a (11-20)-oriented Co2PdNi surface [P-6m2] (3.8 Å film) was studied in r2SCAN+SOC, where its E_vac − EF equals 4.47 eV. The (10-10) surface of HfN [P63/mmc] (8.1 Å film) was studied in MS-B86bl, where its E_vac − EF equals 3.67 eV. In the lab, HfN (Fm-3m) shows a work function of 3.7 eV. Within DFT (LDA), the (10-10) surface of Sc3AsS2 [P-3m1] (12.9 Å film) is found to have an E_vac − EF of 3.78 eV. The (110) surface of Ti2RuRh [Fm-3m] (10.8 Å film) was studied in DFT (r2SCAN), where its E_vac − EF equals 4.49 eV. a (11-20)-oriented RbCrSe2 surface [R-3m] (3.8 Å film) was studied in optB88-vdW, where its E_vac − EF equals 3.30 eV. a (110)-oriented Heusler ZrNi2Ga surface [Fm-3m] (10.7 Å film) was studied in hybrid DFT (HSE06), where its E_vac − EF equals 3.80 eV. The (100) surface of Co3B [Pnma] (7.6 Å film) was studied in r2SCAN+rVV10, where its E_vac − EF equals 4.55 eV. A (001)-oriented film of Mg4In5Ga (about 14 Å thick (on the ordered crystal's own axes), with Pb for the outermost In) was studied in DFT-PBEsol, where its E_vac − EF equals 3.82 eV.